We ran one-shot HSE06 on r2SCAN+rVV10 orbitals and geometries on a free-standing (101) slab of tetragonal (P42/nmc) ZrO<sub>2</sub> with 6 cation layers (Miller indices based on a 3.6 × 3.6 × 5.2 Å unit cell, unpassivated, 1 Mg_Zr + 1 V_O per 45 Å² cell, Mg in the first subsurface cation layer) (remark: the same calculation in r2SCAN+rVV10 missed its lab check; the doped film is only metastable with the dopants in the middle; includes a rearrangement of a face with the dopants in the middle) and found that its Mg segregation energy relative to the central layer of the film, negative for favorable segregation is -1.027 eV per Mg.